Calculated properties

Bi4Ru6O19 (P1) by PET-OMat corrected by r²SCAN, by classical dynamics (remark: from a line fitted to a curved Arrhenius plot) -> activation energy of oxygen self-diffusion with 2% vacancies on the oxygen sublattice from molecular dynamics with a DFT-corrected interatomic potential 0.89 eV
CaCuO2 (P4/mmm) by PET-OMat corrected by r²SCAN+U, by classical dynamics -> activation energy of oxygen self-diffusion with 2% vacancies on the oxygen sublattice from molecular dynamics with a DFT-corrected interatomic potential 0.76 eV, log₁₀ σ_O (ionic, 1200 K, 2% of O sites vacant, value or upper limit) -1.37 log₁₀ of S/cm
Ba2Bi2O5 (Pbam), element: O, temperature: 1200, vacancies: 2 by PET-MAD corrected by r²SCAN+U, by classical dynamics (remark: from a line fitted to a curved Arrhenius plot) -> activation energy of oxygen self-diffusion with 2% vacancies on the oxygen sublattice from molecular dynamics with a DFT-corrected interatomic potential 0.99 eV
La10Mg5Ga2Ge3O29 (P1) by PET-MAD corrected by r²SCAN+U, by classical dynamics -> activation energy of oxygen self-diffusion with 2% vacancies on the oxygen sublattice from molecular dynamics with a DFT-corrected interatomic potential 0.59 eV, log10 O self-diffusivity (or upper limit) in MD simulations with a DFT-corrected force field at T = 1200 K and 2% O-site vacancy concentration -6.16 cm²/s, log₁₀ σ_O (ionic, 1200 K, 2% of O sites vacant, value or upper limit) -0.48 log₁₀ of S/cm